- AgAlS2 [P3m1], -3% biaxial strain in the (0001) plane: WC strain energy 16.57 meV per atom, average in-plane stress (σ_xx + σ_yy)/2 (tensile > 0) -5.178 GPa
- CrPtPdCu [F222]: PBEsol+DMFT maximum dynamically screened moment of a d shell in the paramagnetic state 3.723 μB, highest instantaneous on-site magnetic moment of the d electrons 3.920 μB
- Al2SnSe [I-42d]: PBEsol elastic constant C33 74.02 GPa, elastic constant C44 30.98 GPa, Poisson's ratio (Voigt–Reuss–Hill average) 0.295, polycrystalline P-wave velocity 4.594 km/s, v_t (polycrystal) 2.478 km/s, Debye temperature derived from elastic moduli 275.6 K
- chalcopyrite-type CuPN₂, +0.8% uniaxial strain parallel to [001]: TM strain energy 0.333 meV per atom, σ_uniaxial (tensile > 0) 1.628 GPa
- Cs₂Sn₂PSb [P3m1]: PBEsol ΔH_f -0.3 eV/atom
- Rb4AuI2Cl [P2/m], on the lattice of Cs4AuI2Cl: HSE06 theoretical smallest direct gap 3.964 eV
- Co₂ZrGe₂ [I4/mmm], -1.6% biaxial strain parallel to (110): r2SCAN-L density of states within about 0.2 eV of the Fermi energy 0.631 states/eV per atom
- CuAl2-type iron digermanide, P = 6 GPa: PBEsol wavenumber of the lowest-lying optical phonon at the Brillouin zone centre (negative if imaginary) 154.5 cm^-1
- Cd5SeTe4 [R3m], -2% biaxial strain in the (0001) plane: r2SCAN volume 33 Å^3/atom
- NaAgCdPbO₄ [I4̄]: HSE06 (remark: doubtful) theoretical E_g 1.1 eV
- C54 titanium disilicide [Fddd]: r2SCAN bulk resistivity at room temperature 11 μΩ-cm [measured: resistivity = 15 μΩ cm (bulk)]
- Cu5Ga [Cmmm]: PBEsol ΔH_f -0.1 eV/atom
- AuAgIn3Sn [Pmm2]: r2SCAN wavenumber of the lowest-lying optical phonon at the Brillouin zone centre (negative if imaginary) 48.23 cm^-1
- RuPb₂ [I4/mcm]: SevenNet-l3i5 (machine-learned potential) ΔH_f 0.2 eV/atom
- Cr₂O [P3̄m1]: r2SCAN (remark: not the ground state; doubtful) volume 9 Å^3/atom
- In₂AlAs₃ [C222₁]: PET-OMat-S (machine-learned potential) wavenumber of the lowest-lying optical phonon at the Brillouin zone centre (negative if imaginary) 50.56 cm^-1, lattice thermal conductivity at 300 K, averaged over x, y and z 12.19 W/m·K, average κ_L at 300 K (isotopically pure) 12.20 W/m·K